r2SCAN gives an O atom (bonded to 1 In, 1 Ga and 1 Zn; 2.79 Å from the defect) at interstitial H (charge -1; as H on metal; nearest metals In at 1.8 Å, In at 2.9 Å, Zn at 3.3 Å, In at 3.4 Å and Zn at 3.5 Å) in amorphous InGaZnO4 of low density (5.24 g/cm³) (remark: such values missed their lab check; a learned potential made the glass; usually not the lowest form at this charge) a nuclear quadrupole coupling constant C_Q of ¹⁷O of 6.15 MHz and an EFG asymmetry parameter η of 0.30.